PET-OMat-S (machine-learned potential) predicts that Cu8Ga [I4/mmm] has an elastic constant C44 of 68.49 GPa, a Poisson's ratio (Hill average) of 0.348, a longitudinal speed of sound in a polycrystal of 4.707 km/s, a transverse speed of sound in a polycrystal of 2.270 km/s and an elastic Debye temperature of 330.5 K.
LDA gives Mg2NbPb [C2/m] a density of states within about 0.4 eV of the Fermi level of 0.704 states/eV per atom.
PBEsol predicts that niobium diphosphide [C2/m] ([010] axis strained uniaxially by +1.2%) has a volume of 15.7 Å³/atom.
MACE-MPA-0 (machine-learned potential) predicts that Ti6Al3C2N [Cm] has a formation energy of -0.88 eV/atom.
r2SCAN predicts that AgCu2 [I4/mmm] has a density of 9.672 g/cm³, a mean distance to the nearest neighbour of 2.567 Å, a lattice constant a of 2.719 Å, a lattice constant c of 10.91 Å and a mean distance from the Ag site to its 14 nearest neighbours of 2.839 Å.
PBEsol gives MgSnZn2O4 [Pmm2] a lowest optical phonon at the zone centre (negative if imaginary) of 22.57 cm⁻¹.
HSE06 gives Sr2CuCoSi2 [P-4m2] a density of states within about 0.2 eV of the Fermi level of 0.341 states/eV per atom, a spin polarisation near the Fermi level of 4.87 % and a largest spin moment on one atom of 1.750 μB.
HSE06 gives Cs2MnCl4Br2 [I4/mmm] (remark: without LO-TO splitting) a highest zone-center phonon frequency of 348 cm-1.
PBEsol gives Sc6ZnHg2Al3 [Cmmm] a volume of 19.5 Å³/atom.
LDA predicts that CaAgRhH6 [F-43m] has a volume of 8.8 Å³/atom.
HSE06 gives KSbTe2 [R-3m] a computed smallest direct gap of 1.654 eV.
LDA gives bismuth pyrostannate [C2/m] a computed smallest direct gap of 1.845 eV.
optB88-vdW predicts that In3Ga4P6As [R3m] has a computed smallest direct gap of 0.562 eV.
rev-vdW-DF2 predicts that silicon monotelluride [Cmc2_1] has a lowest optical phonon at the zone centre (negative if imaginary) of 59.00 cm⁻¹.
HISS predicts that MnFe2Co3 [P4/mmm] (biaxial ε∥ = -2.4%, (110) plane) has a density of states within about 0.2 eV of the Fermi level of 0.173 states/eV per atom, a spin polarisation near the Fermi level of 8.56 %, a largest spin moment on one atom of 3.785 μB, an energy relative to the unstrained cell of 15.50 meV/atom and a mean in-plane stress, positive in tension of -9.553 GPa.
r2SCAN gives MoNiCu2 [P4mm] a formation energy of 0.08 eV/atom.
PBEsol gives Al3GaSb3P [R3m] a mean electron effective mass of 0.13 m_e.
r2SCAN+D3(BJ) gives MgCu2HfTe4 [I-42m] a computed smallest direct gap of 1.133 eV.
r2SCAN predicts that KRb2InCl6 [R-3] has a volume of 31.7 Å³/atom.
r2SCAN predicts that K2ScSbTe3S [Pm] ([001] axis strained uniaxially by +2.4%) has a volume of 32.5 Å³/atom.
MACE-MPA-0 (machine-learned potential) predicts that KRbPdH2 [Cmcm] has a bulk modulus of 18 GPa.
B1WC gives ordered Sn0.25Si0.75 [R3m] (under biaxial strain of +1.6% in the (0001) plane, other dimensions fixed) a computed smallest direct gap of 0.952 eV.
PBEsol predicts that dicobalt boride [C2/m] has a formation energy of -0.25 eV/atom.
HSE06 predicts that CrRe3Fe2Al2 [Fmmm] has a transverse speed of sound in a polycrystal of 3.557 km/s and an elastic Debye temperature of 502.3 K.
PET-OMAD-S (machine-learned potential) predicts that Hf2CuAl [Amm2] (remark: without LO-TO splitting) has a highest zone-center phonon frequency of 347 cm-1.
r2SCAN predicts that ScAlN2 [I41/amd] (-1.5% biaxial strain in the (110) plane) has an energy relative to the unstrained cell of 8.522 meV/atom and a mean in-plane stress, positive in tension of -9.023 GPa.
PBEsol gives La2In2TeSe3 [Pm] a volume of 26.6 Å³/atom.
N12 gives In2AlAsSb2 [P3m1] a volume of 30.4 Å³/atom.
SevenNet-0 (machine-learned potential) gives SrLi2 [P6/mmm] a formation energy of 0.04 eV/atom.
MACE-MPA-0 (machine-learned potential) gives Mg5TiSn2 [C222] a volume of 21.6 Å³/atom.
PBEsol gives Pb2VO4 [I4/mmm] (remark: without LO-TO splitting) a highest zone-center phonon frequency of 525 cm-1.
r2SCAN+D3(BJ) gives BaSrSe2O8 [R-3] a hole mass (harmonic mean over directions) of 2.795 m_e.